Computed values

DFT-LDA gives a sheet of TlI (Cmcm) (2 layers) an electron affinity χ of 3.19 eV. Experiment gives TlI (Cmcm) an electron affinity of 3 eV (p-type).
HSE06@PBE predicts that a (11-20)-oriented surface of Cs<sub>2</sub>O (R-3m) (thickness t = 6.4 Å) has an electron affinity χ of 1.45 eV. Experiment gives Cs2O (R-3m) an electron affinity of 0.6 eV (n-type).
HSE06 hybrid DFT predicts that a (11-20)-oriented surface of ordered AlAs<sub>0.25</sub>Sb<sub>0.75</sub> (R3m) (thickness t = 6.4 Å) has an electron affinity χ of 4.74 eV.
HSE06@PBE predicts that a (010)-oriented surface of ordered Mg<sub>0.75</sub>Zn<sub>0.25</sub>O (C2/m) (thickness t = 7.5 Å) has an electron affinity χ of 2.93 eV.
r2SCAN meta-GGA predicts that a (11-20)-oriented surface of ordered Cd<sub>0.5</sub>Mg<sub>0.5</sub>Te (P3m1) (thickness t = 4.6 Å) has an electron affinity χ of 3.00 eV.
DFT-LDA predicts that a (010)-oriented surface of monoclinic NaOH (thickness t = 6.7 Å) has an electron affinity χ of 1.75 eV.
DFT (PBE) predicts that a (001)-oriented surface of reidite (ZrSiO<sub>4</sub>) (thickness t = 8.0 Å) has an electron affinity χ of 3.37 eV.
r2SCAN+rVV10 predicts that a (110)-oriented surface of ordered HgSe<sub>0.5</sub>Te<sub>0.5</sub> (Pmc2<sub>1</sub>) (thickness t = 3.9 Å) has an electron affinity χ of 4.16 eV.
DFT (PBEsol) gives the (100) surface of Li3GaAl2O6 (C2/m) (4.3 Å film) an electron affinity χ of 2.29 eV.
BLYP gives a (10-10)-oriented surface of 4H-SiC (H-capped slab of thickness 8.0 Å) an electron affinity χ of 1.86 eV.
r2SCAN meta-GGA predicts that the (0001) surface of La2O3 (P-3m1) (5.9 Å film) has an electron affinity χ of 1.39 eV. In the lab, La2O3 (P-3m1) shows an electron affinity of 1.9 eV.
r2SCAN+D4 gives a 2D sheet of ordered Bi<sub>2</sub>Se<sub>0.5</sub>S<sub>2.5</sub> (Pm) (2-layer) (remark: doubtful) an electron affinity χ of 5.07 eV.
PBEsol+D3(BJ) predicts that the (11-20) surface of wurtzite AlP (P63mc) (7.8 Å film) has an electron affinity χ of 4.02 eV.
DFT-LDA predicts that a (11-20)-oriented surface of ordered Ge<sub>0.5</sub>Sn<sub>0.5</sub>S<sub>0.5</sub>Te<sub>0.5</sub> (R3m) (thickness t = 8.3 Å) has an electron affinity χ of 4.21 eV.
HSE06@PBE gives a (100)-oriented surface of ordered In<sub>0.5</sub>Ga<sub>0.5</sub>N (Pmn2<sub>1</sub>) (thickness t = 10.2 Å) an electron affinity χ of 4.57 eV.
revPBE+D3(BJ) predicts that a sheet of InGaSe2 (P-3m1) (1 layer) (remark: doubtful) has an electron affinity χ of 4.05 eV.
DFT (PBEsol) predicts that a (11-20)-oriented surface of hexagonal GaP (thickness t = 9.7 Å) has an electron affinity χ of 3.99 eV. When GaP (zincblende, F-43m) is measured, the electron affinity is 3.8 eV (298 K).
WC gives a (110)-oriented surface of Si (H-capped slab of thickness 7.7 Å) an electron affinity χ of 3.64 eV.
DFT (PBEsol) predicts that a (001)-oriented surface of ordered Ge<sub>0.5</sub>Si<sub>0.5</sub>O<sub>2</sub> (P-42<sub>1</sub>m) (thickness t = 11.2 Å) has an electron affinity χ of 5.50 eV.
DFT (PBE) gives the (11-20) surface of In3NPAs (P3m1) (4.0 Å film) an electron affinity χ of 3.83 eV.
DFT (PBE) predicts that a (100)-oriented surface of BaSrTiO<sub>4</sub> (I4mm) (thickness t = 9.8 Å) has an electron affinity χ of 1.98 eV.
PBEsol+D3 predicts that a 2D sheet of ZnBi<sub>2</sub>Se<sub>4</sub> (R-3m) (1 ML) has an electron affinity χ of 4.72 eV.
HSE06 hybrid DFT predicts that a (11-20)-oriented surface of Al<sub>2</sub>NP (R3m) (thickness t = 8.6 Å) has an electron affinity χ of 4.01 eV.
DFT (PBEsol) predicts that a film, in (0001) orientation, of Ga<sub>2</sub>O<sub>3</sub> (thickness ~9 Å, Al replacing the outermost Ga atoms) has an electron affinity χ of 3.81 eV.
DFT-LDA gives a 2D sheet of alpha-V<sub>2</sub>O<sub>5</sub> (1 ML) an electron affinity χ of 7.04 eV. As measured, V2O5 (Pmmn) has an electron affinity of 6.46 eV.
HSE06@PBE gives a 2D sheet of antimonselite (Sb<sub>2</sub>Se<sub>3</sub>) (2-layer) an electron affinity χ of 4.06 eV. Experiment gives Sb2Se3 (Pnma) an electron affinity of 4.15 eV.
HSE06@PBE gives the (100) surface of tetragonal LaOCl (P4/nmm) (8.3 Å film) an electron affinity χ of 0.83 eV.
HSE06 hybrid DFT predicts that the (11-20) surface of wurtzite CdTe (P63mc) (6.9 Å film) has an electron affinity χ of 3.28 eV. In the lab, CdTe (F-43m) shows an electron affinity of 4.4 eV (approximate value).
DFT (PBE) gives a (11-20)-oriented surface of ordered Cd<sub>0.5</sub>Zn<sub>0.5</sub>Se<sub>0.5</sub>Te<sub>0.5</sub> (P3m1) (thickness t = 8.7 Å) an electron affinity χ of 3.97 eV.
DFT (PBEsol) predicts that a (11-20)-oriented surface of ordered In<sub>0.5</sub>Ga<sub>0.5</sub>Sb (P3m1) (thickness t = 6.7 Å) has an electron affinity χ of 4.46 eV.
PBE0@PBE gives the (001) surface of KO4I (I41/a) (13.0 Å film) an electron affinity χ of 4.24 eV.
TPSS predicts that a (11-20)-oriented surface of BiSb (R3m) (thickness t = 11.0 Å) has an electron affinity χ of 4.25 eV.